| crystal | symmetry | theory | result | experiment |
|---|---|---|---|---|
| In22TcSiAs8Te24 | Cm | r2SCAN+rVV10 | density 5.63 g/cm³; energy above competing phases 75 meV/atom; cohesive energy 3.08 eV/atom; states at Fermi level 0.00 per eV per atom | - |
| ZnCoSe2 | I-42d | r2SCAN+rVV10 | density 5.40 g/cm³; energy above competing phases 23 meV/atom; cohesive energy 3.56 eV/atom | - |
| GdCu₃₁O₄₈ | R3 | r2SCAN+U | density 6.28 g/cm³; energy above competing phases 188 meV/atom | - |
| CsTa₈Si₈N₂₀ | P6̄m2 | r2SCAN+rVV10 | density 7.43 g/cm³; energy above competing phases 32 meV/atom; cohesive energy 6.78 eV/atom; states at Fermi level 0.18 per eV per atom | - |
| Hf10C6As5 | P2/m | r2SCAN | density 11.08 g/cm³; energy above competing phases 93 meV/atom; cohesive energy 6.87 eV/atom; states at Fermi level 0.41 per eV per atom | - |
| MgMo₃ | P4/nmm | r2SCAN | density 7.70 g/cm³; energy above competing phases 151 meV/atom; cohesive energy 4.50 eV/atom; states at Fermi level 1.01 per eV per atom | - |
| ZrFeAl | Imma | r2SCAN | density 5.95 g/cm³; energy above competing phases 6 meV/atom; cohesive energy 5.05 eV/atom; states at Fermi level 0.55 per eV per atom | - |
| Hg8AlSbSi2Te16 | P-4 | r2SCAN+rVV10 | density 6.97 g/cm³; energy above competing phases 27 meV/atom; cohesive energy 2.38 eV/atom | - |
| Ti₄Ge₄AsTe₃ | P4mm | r2SCAN | density 6.95 g/cm³; energy above competing phases 73 meV/atom; cohesive energy 4.24 eV/atom; states at Fermi level 0.31 per eV per atom | - |
| Hf₃AlC | Pm3̄m | r2SCAN | density 10.85 g/cm³; energy above competing phases 140 meV/atom; cohesive energy 6.60 eV/atom; states at Fermi level 0.45 per eV per atom | - |
| ordered Hf₀.₇₅Zr₀.₂₅O₂ | P1 | r2SCAN | density 9.33 g/cm³; energy above competing phases 20 meV/atom; cohesive energy 7.73 eV/atom | - |
| CaAg₁₆In₁₅Se₁₆S₁₅At | P1 | HSEsol | density 5.44 g/cm³ | - |
| TlIn3Ga4N8 | P-4 | r2SCAN | density 7.22 g/cm³; energy above competing phases 144 meV/atom; cohesive energy 3.91 eV/atom | - |
| Hg2ZnSe3 | Cc | r2SCAN+rVV10 | density 7.33 g/cm³; energy above competing phases 23 meV/atom; cohesive energy 2.30 eV/atom | - |
| ScAlB₂O₆ | C2/c | r2SCAN | density 3.90 g/cm³; energy above competing phases 5 meV/atom; cohesive energy 6.82 eV/atom | - |
| Sc₄Ta₃C₇ | R3̄m | PBEsol | density 8.28 g/cm³; energy above competing phases 48 meV/atom; states at Fermi level 0.22 per eV per atom | - |
| NiZn₂ | P3̄m1 | r2SCAN | density 8.56 g/cm³; energy above competing phases 71 meV/atom; cohesive energy 2.68 eV/atom; states at Fermi level 0.35 per eV per atom | - |
| LiSbS₂ | R3̄ | r2SCAN+D4 | density 3.71 g/cm³; energy above competing phases 15 meV/atom | - |
| Nb5C4H | I4/m | r2SCAN | density 7.68 g/cm³; energy above competing phases 10 meV/atom; cohesive energy 7.13 eV/atom; states at Fermi level 0.30 per eV per atom | - |
| Bi₁₆Ti₁₄RuWO₅₆ | C2 | r2SCAN | density 7.52 g/cm³; energy above competing phases 40 meV/atom; cohesive energy 5.43 eV/atom | - |
| Cs2Rb2Ge4Ta2O15 | C2 | r2SCAN | density 5.09 g/cm³; energy above competing phases 40 meV/atom; cohesive energy 5.34 eV/atom | - |
| Cu13BeO | P-3m1 | r2SCAN | density 8.28 g/cm³; energy above competing phases 69 meV/atom; cohesive energy 4.15 eV/atom; states at Fermi level 0.26 per eV per atom | - |
| La₂NiGeO₆ | R3̄ | r2SCAN | density 7.16 g/cm³; energy above competing phases -3 meV/atom; cohesive energy 6.08 eV/atom | - |
| CuGeSiP3 | Cc | r2SCAN | density 3.86 g/cm³; energy above competing phases 0 meV/atom; cohesive energy 3.97 eV/atom | - |
| BeZrN₂ | P3m1 | r2SCAN | density 5.00 g/cm³; energy above competing phases 186 meV/atom; cohesive energy 6.13 eV/atom | - |
| RuSbS | P2₁/c | r2SCAN+rVV10 | density 7.70 g/cm³; energy above competing phases -36 meV/atom; cohesive energy 4.74 eV/atom | density = 7.76 g/cm³ (arsenopyrite type, 298 K, X-ray density) |
| Sc₄Pt₇Si₂ | Pbam | r2SCAN | density 12.61 g/cm³; energy above competing phases -11 meV/atom; cohesive energy 6.28 eV/atom; states at Fermi level 0.38 per eV per atom | - |
| Ti₅Ge₄ | P6₃/mcm | r2SCAN | density 6.24 g/cm³; cohesive energy 5.04 eV/atom; states at Fermi level 0.534 per eV per atom | - |
| Ni₆Ge₃Sb | Pmc2₁ | r2SCAN | density 8.73 g/cm³; energy above competing phases 29 meV/atom; cohesive energy 4.45 eV/atom; states at Fermi level 0.56 per eV per atom | - |
| Rh₄CuCd₅ | P4/m | r2SCAN | density 10.66 g/cm³; energy above competing phases 32 meV/atom; cohesive energy 3.21 eV/atom; states at Fermi level 0.45 per eV per atom | - |
| V₂CP₂ | P6₃/mmc | PBEsol | density 4.87 g/cm³; energy above competing phases 174 meV/atom; states at Fermi level 0.24 per eV per atom | - |
| HfSeS | P3m1 | r2SCAN | density 6.39 g/cm³; energy above competing phases 2 meV/atom; cohesive energy 5.63 eV/atom | - |